First-principles data

Within DFT-PBEsol, UCo4Pb (F-43m) is found to have a density of 13.67 g/cm^3, an average nearest-neighbor distance ⟨d_NN⟩ of 2.569 Å, an a of 6.917 Å and an average nearest-neighbor distance at the 16-coordinate Pb site of 2.897 Å.

MoNi7 (Fm-3m) was studied in SevenNet-0 (machine-learned potential), where its Voigt–Reuss–Hill shear modulus equals 64.27 GPa, its Young's modulus (Voigt–Reuss–Hill average) equals 175.0 GPa, its single-crystal elastic constant C11 equals 257.2 GPa, its single-crystal elastic constant C12 equals 186.9 GPa, its single-crystal elastic constant C44 equals 96.19 GPa and its isotropic Poisson ratio (VRH) equals 0.361.

Within DFT-PBEsol, LiHgSeH (R-3m) is found to have a formation energy per atom of -0.32 eV/atom.

Cs3NbO8 (I-42m) (at the lattice parameters of Rb3NbO8) was studied in DFT-r2SCAN, where its K_0 equals 62 GPa.

Within DFT-r2SCAN, Ga6NP5 (P3m1) ((0001) biaxial strain, ε = -0.5%) is found to have an a of 3.741 Å, a unit-cell edge length c of 18.42 Å, a density of 4.368 g/cm^3, an average nearest-neighbor distance ⟨d_NN⟩ of 2.249 Å, a minimum first-shell distance around Ga of 1.959 Å and a d_max from Ga to its first coordination shell of 2.354 Å.

HfTiRh6In4 (Amm2) was studied in DFT-r2SCAN, where its D(E) averaged from about 0.4 eV below to about 0.4 eV above E_F equals 0.459 states/eV per atom.

Pd4NiCoSn2 (Pmmm) was studied in DFT-HSE06, where its net spin moment equals 0.23 μB per atom.

Within DFT-r2SCAN, BaGa2GeO6 (R3) (ordered, space group R3, 33% unlike pairs) is found to have a formation energy per atom of -2.20 eV/atom.

Fe2InS2 (I4/mmm) was studied in DFT-r2SCAN, where its D(E) averaged from about 0.2 eV below to about 0.2 eV above E_F equals 0.322 states/eV per atom.

Ni7Sn (P-6m2) was studied in DFT-PBEsol, where its net spin moment equals 0.29 μB per atom.

Within DFT-PBEsol, C4H12Cl2CoN20 (P4nc) (under 16 GPa) is found to have a highest spin magnetic moment among all atomic sites of 0.777 Bohr magnetons.

Ba4BiTe2Br (I4/mmm) was studied in PET-OMAD-S+D3(BJ) (machine-learned potential) (remark: without LO-TO splitting), where its highest-frequency Γ mode without LO–TO splitting equals 114 1/cm.

Co5B2 (Cmmm) was studied in mBEEF, where its D(E) averaged from about 0.2 eV below to about 0.2 eV above E_F equals 0.523 states/eV per atom, its electron spin polarization in an energy window around E_F equals -29.21 % and its highest spin magnetic moment among all atomic sites equals 1.894 Bohr magnetons.

Ti5Rh3 (Im-3m) was studied in mBEEF, where its cell volume per atom equals 14.8 Å^3/atom.

Within DFT-r2SCAN, Pb4SbAsBr2 (I-4m2) is found to have a cell volume per atom of 32.9 Å^3/atom.

Within DFT-r2SCAN, Ge6Se5Te (C2/m) (at 1 GPa) is found to have a cell volume per atom of 23.1 Å^3/atom.